Q: What does GGA-PBEsol give for Sc substituting for Ta in TaCo2Cu (Fm-3m) (1 in 8)?
A: The lattice parameter a is 5.779 Å, the ⟨dNN⟩ (dopant site, 8-fold coordination) is 2.538 Å and the relative variation of the volume per atom is 0.361 %.

Q: What does GGA-PBEsol give for monoclinic Cr2VNb5 (C2)?
A: The DOS near EF (about ±0.4 eV) is 1.125 states/eV per atom, the GH is 34.88 GPa, the modulus of elasticity (Hill average) is 98.82 GPa, the maximum phonon frequency at Γ (simulation cell) is 267.0 cm^-1, the E_mix (ref. V3Cr and Nb3Cr, both Immm) is 23.21 meV atom⁻¹ and the Poisson's ratio (Voigt–Reuss–Hill average) is 0.416.

Task: estimate the DFT-LDA result for Au substituting for Ni (site 1 of 2) in Co7PdNi2 (P3m1) (25% Au).
Answer: DOS near EF (about ±0.4 eV) 1.082 states/eV per atom, spin polarization near the Fermi level -56.82 %, net magnetic moment of the simulation cell (spin only) 25.54 μB and maximum site-projected spin moment 1.695 μB

Q: What does rev-vdW-DF2 give for Se_i (q = 0) in orthorhombic La3GeSe2 (Immm) (30 atoms per supercell)?
A: The DOS near EF (about ±0.4 eV) is 0.345 states/eV per atom.

Task: estimate the revPBE0 result for Vac_Al (q = 0) (site 2 of 5) in monoclinic ordered In0.125Al0.875N (Cm) (32 atoms per supercell) (remark: doubtful).
Answer: calculated max. energy gap near EF 2.107 eV

Task: estimate the r²SCAN result for the (110) facet of tetragonal Ni4CoSc5 (P4/mmm) (film 8.8 angstroms in thickness) (remark: doubtful: it includes the strain energy of another functional's geometry).
Answer: specific surface energy 1.50 J/m2

Q: What does PET-OMat-S (machine-learned potential) give for the (110) surface of VMnFeGa (F-43m) (8.0 Å film)?
A: The specific surface energy is 2.10 J/m2.

Q: What does r2SCAN+SOC give for Ar_i (q = 0) in tetragonal Sn3Mg4Ba2Sb (P-4m2) (30-atom supercell, elemental reference states) (remark: doubtful: it includes the strain energy of another functional's geometry)?
A: The E_f is 3.79 eV.

Q: What does HSE give for Sc_Ti (14-fold site) in tetragonal Ni3Ti5 (P4/mmm) (1/20 substitution)?
A: The DOS near EF (about ±0.4 eV) is 0.633 states/eV per atom.

Task: estimate the PET-OMat-S (machine-learned potential) result for monoclinic Ga3Co4Hf2 (C2/m).
Answer: bulk modulus B0 143 GPa

Task: estimate the r²SCAN result for Pd_Co (site 1 of 5) in hexagonal Co4Fe (P-6m2) (Pd doping level: 12.5%).
Answer: DOS near EF (about ±0.4 eV) 0.850 states/eV per atom, spin polarization near the Fermi level -69.32 %, net magnetic moment of the simulation cell (spin only) 18.07 μB and maximum site-projected spin moment 2.827 μB

Task: estimate the GGA-PBEsol result for orthorhombic In2AlCu2Ni2 (Amm2) (remark: doubtful: the cell and its end members may not have kept one structure).
Answer: E_mix (ref. Ni2Cu2Al3 and Ni2Cu2In3, both I4mm) 39.28 meV atom⁻¹

Task: estimate the HSE12s+SOC result for the (010) facet of orthorhombic TaYN2 (Pnma) (film 4.8 angstroms in thickness) (remark: doubtful: it includes the strain energy of another functional's geometry).
Answer: specific surface energy 2.13 J/m2

Q: What does HSE give for orthorhombic Zn2CdSTe2 (C222)?
A: The calculated band gap is 0.66 eV.

Q: What does GGA-PBEsol give for As_S (site 1 of 2) in monoclinic Al2Ag2S3Te (C2) (1/12 substitution) (remark: doubtful)?
A: The net magnetic moment of the simulation cell (spin only) is 0.333 μB and the maximum site-projected spin moment is 0.081 μB.

Q: What does r²SCAN give for the (100) facet of orthorhombic SnAg2STe2 (Cmc2_1) (film 13.2 angstroms in thickness)?
A: The ionization potential is 5.13 eV.

Task: estimate the HSE result for the (110) facet of monoclinic Co2Ir3W (C2/m) (film 10.1 angstroms in thickness).
Answer: E_vac − EF 4.64 eV

Task: estimate the r²SCAN result for Cs3H2F (Immm).
Answer: harmonic mean of the directional hole effective masses 1.233 m_e

Q: What does AM05 give for hexagonal GaPd2Mg (P6_3/mmc)?
A: The DOS near EF (about ±0.4 eV) is 0.389 states/eV per atom.

Q: What does r2SCAN+rVV10 give for Bi_Mn in monoclinic V3Mn2O8 (C2/m) (1/4 substitution) (remark: doubtful: it includes the strain energy of another functional's geometry)?
A: The substitution energy is 2.32 eV.

Q: What does r²SCAN give for the (110) facet of tetragonal Pd3Hf5 (P4/mmm) (film 9.1 angstroms in thickness)?
A: The average nearest-neighbor distance is 2.732 Å, the z_max − z_min of the slab's atomic positions is 7.379 Å and the min. internuclear distance is 2.655 Å.

Q: What does HSE give for Sb substituting for P (5-fold site) in La2Ir4CuP3 (P-4m2) (1 in 9)?
A: The DOS near EF (about ±0.4 eV) is 0.254 states/eV per atom.

Task: estimate the r2SCAN+SOC result for tetragonal Cu2YSi2 (I4/mmm).
Answer: formation enthalpy -0.64 eV atom⁻¹

Q: What does HISS give for tetragonal AuCuRb2Cl2Br4 (I4/mmm)?
A: The calculated band gap is 1.15 eV.